| compound | symmetry | case | method | remark | result |
|---|---|---|---|---|---|
| cubic NaBaTiBiO6 | F-43m, #216 | -1% biaxial strain parallel to (001) | evGW0@r²SCAN | - | calculated lowest direct bandgap 2.973 eV |
| monoclinic Fe2Au6Ag | C2/m, #12 | - | r2SCAN | - | calculated E_gap 0.0 eV |
| tetragonal InAl3P4 | P-4m2, #115 | - | MACE-MPA-0 (machine-learned potential) | - | atomic volume 22 Å³ per atom |
| rhombohedral potassium niobate | R3m, #160 | biaxially strained by -4.5% in the (11-20) plane, cell otherwise fixed | r²SCAN+D3(BJ) | - | conduction-band effective mass 0.42 m₀ |
| tetragonal TbPdAl5 | P4/mmm, #123 | - | HSE06 | - | lowest optical-branch frequency at the BZ center (negative for an imaginary mode) 124.3 cm^-1 |
| hexagonal NbMoC2 | P-6, #174 | - | PBEsol | - | E_f -0.2 eV per atom |
| tetragonal CsK2AsO4 | I-42m, #121 | +0.5% uniaxial strain parallel to [110] | PBEsol | doubtful | reciprocal of the direction-averaged inverse hole effective mass 3.353 m₀ |
| Ti5Al2CN2 | R-3m | - | MACE-MPA-0 (machine-learned potential) | - | lowest optical-branch frequency at the BZ center (negative for an imaginary mode) 87.15 cm^-1 |
| tetragonal AsH4Br | P4/nmm, #129 | - | GLLB-SC | - | calculated lowest direct bandgap 6.593 eV |
| orthorhombic Co3Cu | Pmmn, #59 | - | PBEsol | - | atomic volume 11 Å³ per atom |
| cubic CrNiSn | F-43m, #216 | - | MS-PBEl | not the ground state | net magnetic moment μ 1.1 μB/atom |
| In2Se | Fmm2 | - | PBEsol | - | d_max from In to its first coordination shell 3.132 angstrom |
| monoclinic Ti2SnSe6 | C2/m, #12 | - | BEEF-vdW | - | atomic volume 27 Å³ per atom |
| tetragonal Li2TlGaSe4 | I-42m, #121 | shear strain of +3% between the [001] and [110] directions | HSE06 | - | calculated E_gap 1.6 eV |
| tetragonal Ac2HfN2Se2 | I4/mmm, #139 | in the unit cell of Ac2HfN2S2 | r2SCAN | - | median photon energy hν for optical transitions 5.997 eV |
| trigonal Co8NiAg | P3m1, #156 | +3% biaxial strain parallel to (11-20) | LDA | - | D(E) averaged from about 0.2 eV below to about 0.2 eV above EF 0.886 states/eV per atom; spin polarization near EF -61.15 %; highest spin magnetic moment among all atomic sites 1.596 μB |